Simulation summary

Q: What does PBEsol give for isolated Mo(ads) at step B (triangular microfacet) of Au(111) (remark: the same calculation in r2SCAN+rVV10 missed its lab check on barriers; the adatom is metastable, as it's lower once it enters or rearranges the surface)?
A: The diffusion barrier for hops on the terrace above the step is 0.110 eV, the migration barrier along the step bottom, by hopping is 0.519 eV, the step-descent barrier by hopping, from the upper step edge is 0.524 eV, the saddle-point energy for hopping down the step relative to the terrace-diffusion saddle point is 0.382 eV, the step-descent barrier by exchange, from the upper step edge is 0.016 eV and the step-edge (Ehrlich–Schwoebel) barrier for interlayer exchange, descent saddle minus terrace saddle is -0.126 eV.

Task: estimate the RPBE result for a single Rh adatom at an A step (with a square microfacet), with Al in every second site of its edge, of Rh(111) (remark: the same calculation in r2SCAN+rVV10 missed its lab check on barriers; the added element's arrangement is assumed).
Answer: diffusion barrier for hops on the terrace above the step 0.148 eV, migration barrier along the step bottom, by hopping 0.783 eV, step-descent barrier by hopping, from the upper step edge 0.691 eV, saddle-point energy for hopping down the step relative to the terrace-diffusion saddle point 0.200 eV, step-descent barrier by exchange, from the upper step edge 0.346 eV and step-edge (Ehrlich–Schwoebel) barrier for interlayer exchange, descent saddle minus terrace saddle -0.146 eV

Q: What does PBEsol give for a single Cu adatom at a square-microfacet (A-type) step on the Al(111) surface (remark: the same calculation in r2SCAN+rVV10 missed its lab check on barriers)?
A: The diffusion barrier for hops on the terrace above the step is 0.034 eV, the migration barrier along the step bottom, by hopping is 0.564 eV, the step-descent barrier by hopping, from the upper step edge is 0.384 eV, the saddle-point energy for hopping down the step relative to the terrace-diffusion saddle point is 0.271 eV, the step-descent barrier by exchange, from the upper step edge is 0.001 eV and the step-edge (Ehrlich–Schwoebel) barrier for interlayer exchange, descent saddle minus terrace saddle is -0.112 eV.

Q: What does RPBE give for a lone copper adatom at a B step on Cu(111) whose edge has zinc in every second site (remark: the same calculation in r2SCAN+rVV10 missed its lab check on barriers; the added element's arrangement is assumed)?
A: The diffusion barrier for hops on the terrace above the step is 0.051 eV, the migration barrier along the step bottom, by hopping is 0.319 eV, the step-descent barrier by hopping, from the upper step edge is 0.438 eV, the saddle-point energy for hopping down the step relative to the terrace-diffusion saddle point is 0.362 eV, the step-descent barrier by exchange, from the upper step edge is 0.130 eV and the step-edge (Ehrlich–Schwoebel) barrier for interlayer exchange, descent saddle minus terrace saddle is 0.055 eV.

Task: estimate the RPBE result for a single Ta adatom at a densely packed step edge of W(110) (remark: the same calculation in r2SCAN+rVV10 missed its lab check on barriers).
Answer: diffusion barrier for hops on the terrace above the step 0.740 eV, migration barrier along the step bottom, by hopping 0.752 eV, step-descent barrier by hopping, from the upper step edge 1.961 eV, saddle-point energy for hopping down the step relative to the terrace-diffusion saddle point 1.674 eV, step-descent barrier by exchange, from the upper step edge 1.330 eV and step-edge (Ehrlich–Schwoebel) barrier for interlayer exchange, descent saddle minus terrace saddle 1.043 eV

Q: What does PBEsol give for a single Ru adatom at a B step (with a triangular microfacet) of Ru(0001), with Al in every third edge site (remark: the same calculation in r2SCAN+rVV10 missed its lab check on barriers; functionals disagree on its spin; the added element's arrangement is assumed)?
A: The diffusion barrier for hops on the terrace above the step is 0.859 eV, the migration barrier along the step bottom, by hopping is 0.781 eV, the step-descent barrier by hopping, from the upper step edge is 0.817 eV, the saddle-point energy for hopping down the step relative to the terrace-diffusion saddle point is 0.273 eV, the step-descent barrier by exchange, from the upper step edge is 0.233 eV and the step-edge (Ehrlich–Schwoebel) barrier for interlayer exchange, descent saddle minus terrace saddle is -0.311 eV.

Q: What does PBEsol give for a single Ir adatom at an A-type step on Ir(111) with 50% Bi in the edge row, at every other site (remark: the same calculation in r2SCAN+rVV10 missed its lab check on barriers; the adatom is metastable, as it's lower once it enters or rearranges the surface; it may sink or react before it hops; the added element's arrangement is assumed)?
A: The diffusion barrier for hops on the terrace above the step is 0.361 eV and the migration barrier along the step bottom, by hopping is 0.806 eV.

Task: estimate the RPBE result for a single Ru adatom at a B step (with a triangular microfacet) of Pt(111) (remark: the same calculation in r2SCAN+rVV10 missed its lab check on barriers).
Answer: diffusion barrier for hops on the terrace above the step 0.204 eV, migration barrier along the step bottom, by hopping 0.553 eV, step-descent barrier by hopping, from the upper step edge 0.561 eV, saddle-point energy for hopping down the step relative to the terrace-diffusion saddle point 0.285 eV, step-descent barrier by exchange, from the upper step edge 0.331 eV and step-edge (Ehrlich–Schwoebel) barrier for interlayer exchange, descent saddle minus terrace saddle 0.055 eV

Task: estimate the PBEsol result for a single Ru adatom at a densely packed step edge of Mo(110) (remark: the same calculation in r2SCAN+rVV10 missed its lab check on barriers).
Answer: diffusion barrier for hops on the terrace above the step 0.801 eV, migration barrier along the step bottom, by hopping 0.636 eV, step-descent barrier by hopping, from the upper step edge 1.426 eV, saddle-point energy for hopping down the step relative to the terrace-diffusion saddle point 0.970 eV, step-descent barrier by exchange, from the upper step edge 0.955 eV and step-edge (Ehrlich–Schwoebel) barrier for interlayer exchange, descent saddle minus terrace saddle 0.499 eV

Q: What does r2SCAN+rVV10 give for a single Cu adatom at a square-microfacet (A-type) step on the Ni(111) surface (remark: this method missed its lab check on barriers)?
A: The diffusion barrier for hops on the terrace above the step is 0.085 eV, the migration barrier along the step bottom, by hopping is 0.370 eV, the step-descent barrier by hopping, from the upper step edge is 0.541 eV, the saddle-point energy for hopping down the step relative to the terrace-diffusion saddle point is 0.501 eV, the step-descent barrier by exchange, from the upper step edge is 0.619 eV and the step-edge (Ehrlich–Schwoebel) barrier for interlayer exchange, descent saddle minus terrace saddle is 0.579 eV.

Task: estimate the RPBE result for a single Ru adatom at a B step (with a triangular microfacet) of fcc Co(111) (remark: the same calculation in r2SCAN+rVV10 missed its lab check on barriers).
Answer: diffusion barrier for hops on the terrace above the step 0.104 eV, migration barrier along the step bottom, by hopping 0.273 eV, step-descent barrier by hopping, from the upper step edge 0.905 eV, saddle-point energy for hopping down the step relative to the terrace-diffusion saddle point 0.837 eV, step-descent barrier by exchange, from the upper step edge 0.164 eV and step-edge (Ehrlich–Schwoebel) barrier for interlayer exchange, descent saddle minus terrace saddle 0.096 eV